crystal & space group & case & functional & remark & result \\
\hline
Y2SnC & P63/mmc & (10-10) surface, 12.4 Å film & hybrid DFT (HSE06) & doubtful: it includes the strain energy of another functional's geometry & surface energy σ 1.41 J m-2 \\
K$_{4}$Cu$_{2}$AsSb & Amm2, no. 38 & neutral K interstitial, pure-element reservoirs, 32-atom supercell & PET-OMat-S (machine-learned potential) & - & E$_{form}$ 1.40 eV \\
Sc$_{4}$FeAl$_{3}$ & P4/mmm, no. 123 & - & SCAN+rVV10 & doubtful: it includes the strain energy of another functional's geometry & ΔH$_{f}$ -0.40 eV/atom \\
Mg$_{6}$Sn$_{5}$Bi(001) surface & Immm, no. 71 & t$_{film}$ = 21.7 Å & DFT (r2SCAN) & - & N(E) within ~0.2 eV of E$_{F}$ 0.451 states/eV per atom \\
ScSb$_{3}$Se$_{4}$Te$_{2}$ & - & Cd-for-Sb substitution (site 3 of 3) in a sheet, 1/6 substitution & hybrid DFT (HSE06) & doubtful: the k-mesh, or the interpolation on it, may be too coarse & net magnetic moment of the simulation cell (spin only) 0.500 Bohr magnetons; maximum local spin moment 0.045 Bohr magnetons \\
YNiP2 & I-4m2 & (100) surface, 3.8 Å film & DFT (LDA) & - & workfunction 4.23 eV \\
ScIn$_{2}$CrO$_{6}$ & R3, no. 146 & Mn-for-Cr substitution, 1/4 substitution & PBEsol+DMFT & - & largest lasting magnetic moment of any d shell in the paramagnetic regime 3.897 Bohr magnetons; maximum equal-time d-shell moment 3.965 Bohr magnetons \\
Fe3AuN & No. 221 & - & OFR2 & - & N(E) within ~0.4 eV of E$_{F}$ 0.793 states/eV per atom; spin polarization near the Fermi level -65.22 %; maximum local spin moment 2.491 Bohr magnetons \\